[vdW-DF3-opt2] AuSrAs (space group P-6m2, hexagonal), pressure: 2 GPa: calculated VBM–CBM gap = 0.00 eV
[HSE06 hybrid DFT] BiInAu2Ni (space group P3m1, trigonal), constrained to the PdAu2InBi lattice: DOS within ~0.2 eV of EF = 0.435 states/eV per atom
[DFT (PBEsol)] Zn3MgSTe3 (space group R3m, rhombohedral) (remark: without LO-TO splitting): top zone-centre optical mode = 315 cm^-1
[LDA (VWN)] Sr4CuAuAs2 (space group P4/mmm) (remark: doubtful: the gap is so narrow that the bands may be crossed or inverted): calculated min. direct gap = 0.414 eV
[HSE12s] Cr3Cu2SbSe8 (space group R-3m, rhombohedral), FM configuration: highest spin magnetic moment among all atomic sites = 3.146 μB
[DFT (PBEsol)] SrCl2 (space group P63/mmc): enthalpy of formation = -2.40 eV/atom; vs lab value: SrCl2 (Fm-3m): formation enthalpy -828 kJ/mol
[r²SCAN-L] InHf3C (space group Cmcm, orthorhombic): DOS within ~0.2 eV of EF = 0.520 states/eV per atom
[HSE06+D3(BJ)] C2H6Zn (space group P21/c, monoclinic), pressure: 1 GPa (remark: doubtful): harmonic mean of the directional hole effective masses = 1.816 m0